Crystal & Case & Functional & Remark & Result \\
\hline
Ir in place of one Ni atom 4.0 Å below the Ni/Si-terminated NiSi(111) surface & axes b < a < c & rev-vdW-DF2 & - & Δz of Ir from the topmost clean-surface atoms (positive outward) -3.94 angstrom; off-site displacement of Ir 0.04 angstrom; Ir–Si nearest-neighbour distance 2.35 angstrom; Ir–Ni nearest-neighbour distance 2.69 angstrom; q$_{Bader}$(Ir) -1.59 e; greatest distance moved by a host atom 0.11 angstrom \\
Ir_Ti defect 4.7 Å beneath the Si-terminated (111) surface of C54-TiSi$_{2}$ & indexed with a < b < c & rev-vdW-DF2 & the clean surface is partly reconstructed & Δz of Ir from the topmost clean-surface atoms (positive outward) -4.78 angstrom; off-site displacement of Ir 0.09 angstrom; Ir–Si nearest-neighbour distance 2.51 angstrom; q$_{Bader}$(Ir) -1.21 e; greatest distance moved by a host atom 0.16 angstrom \\